Crystal	System	Method	Remark	top of the ALD temperature window over a 50 to 400 °C sweep [°C]
thermal atomic layer deposition of ruthenium on Ru(0001) with RuCp(CO)2Me as the precursor and O2 as the co-reactant	doses: 10 Pa for 2 s then 100 Pa for 10 s, with 5 s purges	a mean-field microkinetic model on rev-vdW-DF2 (worse than guessing on published processes)	this model missed its lab check; the model has no sink for the precursor's carbon, so any that stays limits growth; no sign that the precursor is stable; rests on which adsorbates are assumed to crowd each other; the precursor may go on decomposing, so the real window may end far lower; the film may be impure	400